InGaAlN3 (space group P63mc), neutral antisite In on the Al sublattice (In_{Al}), 48-atom simulation cell, with respect to the elemental phases by hybrid DFT (HSE06) (remark: doubtful: it includes the strain energy of another functional's geometry) → formation energy 3.05 eV
Ba2CuBiO6 (space group I4/mmm), neutral O vacancy (site 1 of 2), 40-atom cell, from the pure elements by MACE-MPA-0 (machine-learned potential) (remark: doubtful: it relaxed to a cell whose proportions differ from the given one's by over 8%) → formation energy 0.33 eV
Sc3InAl2N6 (space group C2/m), neutral vacant Al site (Va_{Al}), 36-atom simulation cell, with respect to the elemental phases by PET-OMat-S (machine-learned potential) → formation energy 7.14 eV
Mg4Pt5Al (space group P4/mmm), neutral antisite Mg on the Pt sublattice (Mg_{Pt}) (site 1 of 3), 40-atom simulation cell, with respect to the elemental phases by DFT (PBEsol) → formation energy 1.53 eV
NaCaCoH6 (space group F-43m), neutral vacant Ca site (Va_{Ca}), 36-atom simulation cell, with respect to the elemental phases by N12 → formation energy 6.86 eV
SrPtH4 (space group Immm), neutral vacant H site (Va_{H}), 36-atom simulation cell, with respect to the elemental phases by AM05 (remark: doubtful: it includes the strain energy of another functional's geometry) → formation energy 1.52 eV
La2FeGe4 (space group Amm2), neutral vacant Ge site (Va_{Ge}) (site 1 of 4), 35-atom simulation cell, with respect to the elemental phases by MACE-MPA-0 (machine-learned potential) → formation energy 1.66 eV
In5AlAs6 (space group P-1), neutral vacant In site (Va_{In}) (site 1 of 3), 36-atom simulation cell, with respect to the elemental phases by PET-OMAD-S (machine-learned potential) → formation energy 0.95 eV
K3CuC4N4 (space group R3c), neutral vacant C site (Va_{C}) (3-fold site), 48-atom simulation cell, with respect to the elemental phases by SevenNet-0 (machine-learned potential) → formation energy 3.58 eV
Nb5WC2N4 (space group Imm2), neutral Nb vacancy (site 3 of 3), 24-atom cell, from the pure elements by PET-OMat-S (machine-learned potential) → formation energy 5.01 eV
Sc2PAs (space group R-3m), neutral P vacancy, 28-atom cell, from the pure elements by DFT (r2SCAN) → formation energy 3.45 eV
ordered AlP0.5As0.5 (space group R-3m), neutral antisite As on the P sublattice (As_{P}), 32-atom simulation cell, with respect to the elemental phases by PBEsol+D3(BJ) (remark: doubtful: it includes the strain energy of another functional's geometry) → formation energy 0.23 eV
Nb3Mn8Si (space group P3m1), neutral Nb vacancy (next to 12 Mn and 4 Nb), 36-atom cell, from the pure elements by optPBE-vdW (remark: doubtful: it includes the strain energy of another functional's geometry) → formation energy 3.82 eV
Ba2Ga3Al4Ge (space group P-4m2), neutral interstitial Ga (Ga_{i}), 40-atom simulation cell, with respect to the elemental phases by optB88-vdW (remark: doubtful: it includes the strain energy of another functional's geometry) → formation energy 2.61 eV
BiSb5Se3Te6 (space group P3m1), neutral antisite Se on the Te sublattice (Se_{Te}) (site 5 of 6), 45-atom simulation cell, with respect to the elemental phases by rev-vdW-DF2 → formation energy -0.13 eV
ordered Hf0.5Ti0.5NiGe2 (space group P4mm), neutral antisite Ni on the Hf sublattice (Ni_{Hf}), 32-atom simulation cell, with respect to the elemental phases by DFT (r2SCAN) → formation energy 2.70 eV
ordered In0.75Al0.25N (space group Pc), neutral vacant N site (Va_{N}) (site 2 of 4), 32-atom simulation cell, with respect to the elemental phases by DFT (r2SCAN) → formation energy 2.28 eV
ZrPd14Bi (space group P4/mmm), neutral Bi-on-Pd antisite (site 2 of 5), 32-atom cell, from the pure elements by PET-OMAD-S (machine-learned potential) → formation energy -1.06 eV
La2Pt4SnSi3 (space group P-4m2), neutral La-on-Pt antisite (site 1 of 3), 30-atom cell, from the pure elements by DFT (r2SCAN) (remark: doubtful: it includes the strain energy of another functional's geometry) → formation energy 2.95 eV
LaAlGeO5 (space group C2/c), neutral vacant La site (Va_{La}), 32-atom simulation cell, with respect to the elemental phases by hybrid DFT (HSE06) → formation energy 13.39 eV
Mn2Rh9Cu (space group P4/mmm), neutral antisite Mn on the Cu sublattice (Mn_{Cu}), 48-atom simulation cell, with respect to the elemental phases by DFT (PBEsol) → formation energy -0.77 eV
Ta2WGe3Si3 (space group C2), neutral vacant Ta site (Va_{Ta}), 27-atom simulation cell, with respect to the elemental phases by hybrid DFT (HSE06) (remark: doubtful: it includes the strain energy of another functional's geometry) → formation energy 2.76 eV
Mg3VRh4 (space group P4/mmm), neutral V vacancy, 32-atom cell, from the pure elements by DFT (r2SCAN) → formation energy 2.23 eV
ordered Cd0.25Hg0.25Zn0.5Te (space group Amm2), neutral vacant Te site (Va_{Te}) (next to 1 Cd, 1 Hg and 2 Zn), 32-atom simulation cell, with respect to the elemental phases by hybrid DFT (HSE06) (remark: doubtful: it includes the strain energy of another functional's geometry) → formation energy 2.08 eV
ordered Ge3.5Si1.5C2 (space group Cm), neutral antisite Ge on the Si sublattice (Ge_{Si}) (next to 3 Ge and 1 Si), 42-atom simulation cell, with respect to the elemental phases by hybrid DFT (HSE06) (remark: doubtful: it includes the strain energy of another functional's geometry) → formation energy 0.25 eV
La4Pt3Ni (space group Pmm2), neutral interstitial Ni (Ni_{i}), 32-atom simulation cell, with respect to the elemental phases by hybrid DFT (HSE06) (remark: doubtful: it includes the strain energy of another functional's geometry) → formation energy 0.53 eV
CaInGaF6 (space group P312), neutral Li at an interstitial site (Li_{i}), 27-atom simulation cell, with respect to the elemental phases by DFT (PBEsol) → formation energy -1.00 eV
AcMoGeO6 (space group P312), neutral interstitial Mo (Mo_{i}), 27-atom simulation cell, with respect to the elemental phases by TM (remark: doubtful: it includes the strain energy of another functional's geometry) → formation energy 3.16 eV
MnBi2S4 (space group C2/m), neutral Bi vacancy (6-fold site), 28-atom cell, from the pure elements by DFT (PBEsol) (remark: not the ground state) → formation energy 1.19 eV
ordered Ga1.5Al1.5N2As (space group P3m1), neutral vacant As site (Va_{As}) (next to 3 Al and 1 Ga), 36-atom simulation cell, with respect to the elemental phases by hybrid DFT (HSE06) (remark: doubtful: it includes the strain energy of another functional's geometry) → formation energy -0.67 eV
In2GeSTe2 (space group P3m1), neutral antisite Te on the S sublattice (Te_{S}), 24-atom simulation cell, with respect to the elemental phases by DFT (r2SCAN) → formation energy 0.34 eV
In5GaP4Sb2 (space group P3m1), neutral In vacancy (site 3 of 5), 36-atom cell, from the pure elements by DFT (LDA) (remark: doubtful: it includes the strain energy of another functional's geometry) → formation energy 1.63 eV